Calculated properties

When HfZrS$_3$Te (Cm) (biaxially strained by +0.75% in the (100) plane) is calculated with r²SCAN+D3(BJ), the theoretical VBM–CBM gap is 0.28 eV.